Computed values

compound	symmetry	system	method	remark	result
the reaction NO* → N* + O* on Si-terminated CoSi2(111)	-	-	optB88-vdW//rev-vdW-DF2	the same calculation in rev-vdW-DF2 missed its lab check	reaction barrier measured from the adsorbed reactant 0.46 eV
Pt	Fm$\bar{3}$m, #225	Sc on Pt's site at the coherent twin boundary on (111)	DFT (r2SCAN)	not checked against measurements	segregation energy at the site closest to the fault plane (negative = bound) -0.004 eV; minimum segregation energy among sites near the fault, negative if attractive -0.084 eV
gas-phase reaction ZrBr2 → ZrBr + Br	-	-	a collision-limit estimate on CCSD(T)//PBE0-D3(BJ)	not checked against measurements; a ground state's spin is unsure; spin-orbit coupling is treated only roughly	log10(k∞,max/s⁻¹) at 200 °C -35.9; log10(k∞,max/s⁻¹) at 300 °C -26.9; log10(k∞,max/s⁻¹) at 400 °C -20.5
bare Mo(110) slab	-	C atom (bonded to 3 H and C) of intact adsorbed BuNH2, θ = 0.89 nm⁻²	PBEsol ΔSCF on r2SCAN+rVV10 geometries	its lab check passed, but had no case like this; the hole is probably overscreened in this small cell	C 1s binding energy (referenced to the Fermi level, calibrated to one measured line) 284.85 eV
Rh_4 cluster on Ru(0001) with a 1/4 ML (2×2) O overlayer in hcp hollow sites	-	adsorbed without reacting with the surface	r2SCAN+rVV10	this method missed its lab check; a larger cell may hold a lower, longer shape; rests on an intact structure that is metastable against reacting with the surface; the slab's magnetism may be an artefact	energy of the heaped or upright form less the flat-lying form 0.89 eV
gas-phase reaction Al(N(CH3)2)Cl2 → Al(N(CH3)2)Cl + Cl	-	-	rev-vdW-DF2//PBE0-D3(BJ)	not checked against measurements	298 K enthalpy of reaction 474.6 kJ/mol
reaction Co(EtCp)* → Co* + (EtCp)* on Al/Co-terminated CoAl(110)	-	-	RPBE//rev-vdW-DF2	may include the slab's own magnetism; DFT didn't follow the whole path	reaction barrier measured from the adsorbed reactant 1.77 eV
gas-phase ion-pair formation e⁻ + CpH → Cp⁺ + H⁻ + e⁻	-	parent molecule: cyclopentadiene	r2SCAN-D4//ωB97X-D3(BJ)	not checked against measurements	reaction threshold energy from thermochemistry at 0 K 10.77 eV
θ-TaN	-	diffusion of tantalum-site zinc via tantalum vacancies, path: the lowest for long-range travel within one plane	RPBE	not checked against measurements	minimum eigenvalue of ΔP$_{ij}$ = P$_{ij}$(saddle) − ⟨P$_{ij}$(ground state)⟩, averaged over orientations, P being the elastic dipole tensor (positive for expansion) 0.8 eV; second-largest eigenvalue of the migration dipole tensor P$_{sad}$ − ⟨P$_{gs}$⟩, ground state averaged over its orientations, positive sign for dilation 4.3 eV; largest eigenvalue of ΔP$_{ij}$ = P$_{ij}$(saddle) − ⟨P$_{ij}$(ground state)⟩ averaged over orientations (positive for lattice expansion) 13.8 eV
tetragonal (P42/nmc) Hf0.5Zr0.5O2 with Y on 12.5% of the cation sites, Ce on 6.25% of the cation sites and compensating vacancies on 3.12% of the O sites	-	stress-free, one quasi-random Hf13Zr13Y4Ce2O62 cell	r2SCAN+rVV10	this method missed its lab check; the tetragonal cell is distorted, and is tetragonal only on average; nearer to cubic than to tetragonal	average low-frequency dielectric constant at constant strain 27.2; lowest principal low-frequency permittivity at constant strain, electronic plus ionic 25.8; intermediate principal value of the clamped static dielectric tensor 26.8; maximum principal static dielectric constant, strain-clamped 28.9
amorphous Si$_{3}$N$_{4}$ with 4.3 NH$_{2}$ and 4.3 NH per 100 Å² of surface	-	dichlorobis(cyclopentadienyl)hafnium adsorbed, 1.16 nm² of surface per supercell	r2SCAN+rVV10	one patch of a glass that a learned potential made; the reference surface relaxed to a lower form; the slab has a lower form	change in the cell's dipole moment on adsorption (positive if its positive end points outward) -0.23 e Å; adsorption-energy ZPE correction 0.03 eV; entropy change upon adsorption within the harmonic approximation, T = 250 °C, p = 1 bar -190 J/(mol K)
aqueous half-reaction [Fe(NH3)(H2O)5]³⁺ + e⁻ ⇌ [Fe(NH3)(H2O)5]²⁺	-	-	ωB97M-V/C-PCM//B3LYP-D4 with no outer waters and a literature proton hydration energy	the same calculation in ωB97M-V/SMD missed its lab check	E°_red (vs. SHE) 2.33 V